free-standing rutile (P42/mnm) TiO₂(001) slab with 7 cation layers, clean slab by r2SCAN+rVV10 (remark: not checked against measurements; the k-mesh can miss a band edge) -> electron affinity (from the bulk band edge, mean of both faces) 3.51 eV
a free-standing (010) film of 6 cation layers cut from polar orthorhombic (Pca21) ZrO2, polar axis c, with 1 × (3 O replaced by 2 N) on each face per 27 Å² cell by HSE06 on r2SCAN+rVV10 geometries (remark: not checked against measurements; the k-mesh can miss a band edge) -> electron affinity (from the bulk band edge, mean of both faces) 1.12 eV
unsupported (011) nanosheet comprising 8 cationic layers of m-HfO₂ (P21/c), H₂O adsorbed on both faces, 3 per 37 Å² on each by r2SCAN+rVV10 (remark: not checked against measurements; sensitive to the arrangement of H; the k-mesh can miss a band edge) -> electron affinity (from the bulk band edge, mean of both faces) 1.34 eV
unsupported (100) nanosheet comprising 6 cationic layers of m-Hf₀.₅Zr₀.₅O₂ (P21/c), layered Hf/Zr ordering, 2 adsorbed HCl per face, 27 Å² surface cell by HSE06 on r2SCAN+rVV10 geometries (remark: not checked against measurements; sensitive to the arrangement of H; the k-mesh can miss a band edge) -> electron affinity (from the bulk band edge, mean of both faces) 4.04 eV